1. a-SiO₂, reaction Si-O + H2 → Si-H + H-O of one molecule with one Si-O bond, at one 1.63 Å bond picked as typical, with the attacked Si bonded to 4 O, and the leaving O to 2 Si at an angle of 142° to the bond: r2SCAN on r2SCAN+rVV10 geometries (remark: barely checked against measurements; a learned potential made the glass; probably about 0.2 eV too low, to judge by coupled cluster on molecules) transition-state energy (relative to the free gas and the empty glass) 2.78 eV, activation barrier (from the molecule's lowest state beside the bond) 2.82 eV
2. clean Ru(0001), reaction Ru(tmm)(CO)3 → C7H5O3Ru* + H* (by C-H scission; Ru(tmm)(CO)3 = tricarbonyl(trimethylenemethane)ruthenium) at a full inhibitor layer of methanethiol (bound by MeSH → CH3S* + ½ H2; 6.3 per nm²), less one molecule per cell,, 1.57 nm² cell: optB88-vdW//r2SCAN+rVV10 (remark: not checked against measurements; an unconfirmed saddle; the inhibitors move aside, over an unknown barrier) transition-state energy (relative to the separated reactants) 0.41 eV, activation barrier (from the adsorbed state) 1.09 eV, shift of the transition-state energy by the inhibitor (inhibited less uninhibited surface, each at its best site) 3.13 eV
3. clean Mo(110), reaction [C4H7O]* + Mo(PhEt)2 → [C4H7O]Mo(PhEt)* + PhEt (Mo(PhEt)2 = bis(ethylbenzene)molybdenum) at a full inhibitor layer of butanal (bound by butanal → C4H7O* + ½ H2; 5.9 per nm²), 1.54 nm² cell: r2SCAN+rVV10 (remark: not checked against measurements; a higher saddle may lie on the way; from a constrained structure, not a true saddle; the true top may be higher) transition-state energy (relative to the separated reactants) 2.89 eV, activation barrier (from the adsorbed state) 3.56 eV
4. bare TiN(100) surface, reaction [C4H9S]* + MoOF4 → F* + [C4H9S]MoOF3* at a full inhibitor layer of butanethiol (bound by BuSH → C4H9S* + ½ H2; 5.6 per nm²), less one molecule per cell,, 1.78 nm² cell: r2SCAN+rVV10 (remark: not checked against measurements; from a constrained structure, not a true saddle; the reference layer relaxed to a lower form; the top may be a constrained point on the way into the layer) transition-state energy (relative to the separated reactants) -0.50 eV
5. bare W(110), reaction MoCl5 → MoCl4* + Cl* at a full inhibitor layer of isopropanol (bound by iPrOH → C3H7O* + ½ H2; 4.0 per nm²), less one molecule per cell,, 1.48 nm² cell: optB88-vdW//r2SCAN+rVV10 (remark: not checked against measurements; from a constrained structure, not a true saddle; the inhibitors move aside, over an unknown barrier) transition-state energy (relative to the separated reactants) -5.17 eV, shift of the transition-state energy by the inhibitor (inhibited less uninhibited surface, each at its best site) 0.82 eV
6. amorphous Si₄₀O₄₀N₁₈C₁₀H₁₄ cell representing SiOCN with 11 at.% H, reaction Si-O + H2O → Si-OH + H-O of one molecule with one Si-O bond, at one 1.65 Å bond picked for a low transition state, with the attacked Si bonded to 2 O and 2 N, and the leaving O to 2 Si at an angle of 134° to the bond: r2SCAN+rVV10 (remark: barely checked against measurements; the glass is a bond-switching model; probably about 0.2 eV too low, to judge by coupled cluster on molecules) transition-state energy (relative to the free gas and the empty glass) 0.23 eV, activation barrier (from the molecule's lowest state beside the bond) 0.88 eV
7. a-HfO₂ (6.7 OH/nm²), reaction O-H* + Hf(MeCp)2Me2 → O-Hf(MeCp)2Me* + CH4 (Hf(MeCp)2Me2 = dimethylbis(methylcyclopentadienyl)hafnium) at a full inhibitor layer of acetic acid (bound by AcOH + OH* → C2H3O2* + H2O; 6.7 per nm²), less one molecule per cell,, 1.19 nm² cell: r2SCAN+rVV10 (remark: not checked against measurements; a surface atom is drawn up, over an unknown barrier; an unconfirmed saddle; one patch of a glass that a learned potential made) transition-state energy (relative to the separated reactants) 0.60 eV, activation barrier (from the adsorbed state) 1.41 eV, shift of the transition-state energy by the inhibitor (inhibited less uninhibited surface, each at its best site) 1.12 eV
8. amorphous Al2O3 with 7.2 OH per nm², reaction O-[C3H9Si]* + MoCl5 → O-MoCl4* + [C3H9Si]Cl at a full inhibitor layer of (dimethylamino)trimethylsilane (bound by SiMe3(NMe2) + H* → SiC3H9* + C2H7N; 2.7 per nm²), less one molecule per cell,, 1.11 nm² cell: HSE06-D3(BJ)//r2SCAN+rVV10 (remark: not checked against measurements; one patch of a glass that a learned potential made; the slab has a lower form) transition-state energy (relative to the separated reactants) -0.02 eV, activation barrier (from the adsorbed state) 1.54 eV, reaction energy (from the separated reactants to the adsorbed products) -2.16 eV, reaction energy (from the separated reactants to the separated products) -1.57 eV
9. low-k organosilicate glass (SiCOH) with a 2:3 CH3:Si ratio (Si₂₇C₁₈O₄₅H₅₄ supercell), reaction Si-CH3 + H2 → Si-H + CH4 of one molecule with one Si-CH3 bond, lowest found in a search over such bonds: PBE0-D3(BJ) on r2SCAN+rVV10 geometries (remark: barely checked against measurements; the glass is a bond-switching model; probably about 0.2 eV too low, to judge by coupled cluster on molecules) transition-state energy (relative to the free gas and the empty glass) 2.83 eV
10. amorphous Si₃N₄ with surface densities of 4.3 NH₂ and 4.3 NH per nm², reaction [CHO2]* + Ru(EtCp)2 → EtCp* + [CHO2]Ru(EtCp) (Ru(EtCp)2 = bis(ethylcyclopentadienyl)ruthenium) at a full inhibitor layer of HCOOH (bound by HCOOH + NH2* → CHO2* + NH3; 4.3 per nm²), 1.16 nm² cell: HSE06-D3(BJ)//r2SCAN+rVV10 (remark: not checked against measurements; a higher saddle may lie on the way; from a constrained structure, not a true saddle; its edge-sharing tetrahedra may be unusually reactive; one patch of a glass that a learned potential made; the slab has a lower form) transition-state energy (relative to the separated reactants) 3.39 eV, activation barrier (from the adsorbed state) 4.56 eV
11. a-TiO₂ (4.1 OH/nm²), reaction [C2H3O2]* + Ru(tmm)(CO)3 → [C2H3O2]Ru(tmm)(CO)2* + CO (Ru(tmm)(CO)3 = tricarbonyl(trimethylenemethane)ruthenium) at a full inhibitor layer of acetic acid (bound by AcOH + OH* → C2H3O2* + H2O; 4.1 per nm²), less one molecule per cell,, 1.46 nm² cell: optB88-vdW//r2SCAN+rVV10 (remark: not checked against measurements; an unconfirmed saddle; one patch of a glass that a learned potential made) transition-state energy (relative to the separated reactants) 1.00 eV, activation barrier (from the adsorbed state) 1.98 eV
12. clean Cu(111), reaction HfCpCl3 → Hf(C5H5)Cl2* + Cl* (HfCpCl3 = trichloro(cyclopentadienyl)hafnium) at a full inhibitor layer of acetylacetone (enol) (bound by Hacac → C5H7O2* + ½ H2; 2.7 per nm²), less one molecule per cell,, 1.48 nm² cell: rev-vdW-DF2//r2SCAN+rVV10 (remark: not checked against measurements; the inhibitors move aside, over an unknown barrier) transition-state energy (relative to the separated reactants) -0.58 eV, activation barrier (from the adsorbed state) 0.09 eV, shift of the transition-state energy by the inhibitor (inhibited less uninhibited surface, each at its best site) 0.00 eV, reaction energy (from the separated reactants to the adsorbed products) -0.72 eV